Calculated properties

formula; method; remark; result
Er2Pt on SiGe(110); r²SCAN with HSE06 band edges; "this method failed its lab check; 4f levels left out"; "electron injection barrier 0.67 eV; hole injection barrier 0.37 eV"
crystalline TaN electrode on a-ZrO2; r²SCAN with HSE06 band edges; "a learned potential made the glass; doubtful"; hole injection barrier 3.616 eV
Pa-3 SrN2O6(111) on Fm-3m Li2Se(111); r²SCAN+rVV10; -; "work per unit area to separate the interface into two free surfaces 0.25 J m-2; shortest interatomic distance across the interface 1.98 angstrom; potential step due to the interface dipole 0.14 eV"
Pmc21 AlGaN2(100) [wurtzite (11-20)] on an I4/mmm Ba4Sb2O(001) substrate; r²SCAN+rVV10 with HSE06 band edges; -; "valence band discontinuity ΔEv (positive if higher in AlGaN2) -2.67 eV; conduction band discontinuity ΔEc (positive if higher in AlGaN2) 0.77 eV"